An O atom (neighbours Ga at 1.87 Å (which has 4 O), Ga at 2.04 Å (4 O), In at 2.16 Å (4 O); 1.81 Å from the defect) at an O vacancy (charge +2; the missing O was bonded to 3 In and 1 Ga; nearest metals Ga at 2.1 Å, In at 2.3 Å, In at 2.6 Å, In at 2.6 Å and Ga at 3.3 Å) in InGaZnO4 (amorphous, low density, 5.53 g/cm³) (broadened by 1 eV, energy scale aligned to the experimental peak of ZnO) was studied in LAK with a full core hole on r2SCAN geometries (remark: not checked against measurements; a learned potential made the glass; includes a lasting rearrangement of the glass), where its O K-edge absorption cross section at the 1st of 3 peaks equals 1.48 Mb, its absolute height of the 2nd of 3 peaks in the oxygen K-edge absorption spectrum equals 0.75 Mb and its photoabsorption cross-section σ at the 3rd of 3 O K-edge peaks equals 0.44 Mb.